Computed values

## PPd2Sn [Pnma], (010) face, 9.2 Å film
r2SCAN results
mean distance to the nearest neighbour: 2.446 Å
distance between the film's outermost nuclei: 7.456 Å
shortest distance between two atoms: 2.271 Å

## Zr4AuIn3 [P4/mmm], (110) surface, 4.4 Å film
r2SCAN results
mean distance to the nearest neighbour: 3.008 Å
distance between the film's outermost nuclei: 2.327 Å
shortest distance between two atoms: 2.828 Å